compound; space group; system; functional; result
KFe2As2; I4/mmm; -1% uniaxial strain along [100]; PBEsol; magnetic moment per atom 0.28 μ_B/atom
PtCu5Al2; R-3m; -; PBE; E_f -0.27 eV per atom